* MgIr2Sn2 (space group Pmmn, #59): MN15-L calculated band gap 0.00 eV